| Formula | Space group | Theory | Result |
|---|---|---|---|
| P4/nmm SrHCl(001) on Fd-3m Ge(110), fit 4 | - | r2SCAN+rVV10 | work of separation 0.290 J/m²; shortest distance across 2.79 Å; interface dipole -0.287 eV |
| LaOCl on MoTeSe | - | r2SCAN+rVV10 | binding energy 13.1 meV/Å²; spacing 3.40 Å; interface dipole -0.0941 eV |
| Ta$_3$SiN$_4$ | Pm$\bar{3}$m | r²SCAN | bulk modulus 295 GPa |
| cubic zinc sulfide (110) grown on β-TeO$_3$(01$\bar{1}$2) | - | r2SCAN+rVV10 with HSE06 band edges | valence offset (film less substrate) 2.10 eV; conduction offset (film less substrate) 2.35 eV |